Within PBE0-D3(BJ)//ωB97X-D3(BJ), the gas-phase dissociative electron attachment e⁻ + Ti(NEt2)4 → Ti(NEt2)3 + NEt2⁻ (remark: not checked against measurements) is found to have a thermochemical onset at 0 K of 2.59 eV. Cl⁻ loss from gaseous YCl3(thf) upon electron attachment to leave YCl2(thf) (thf: tetrahydrofuran) was studied in PBE0-D3(BJ)//ωB97X-D3(BJ) (remark: not checked against measurements), where its thermochemical onset at 0 K equals 2.08 eV.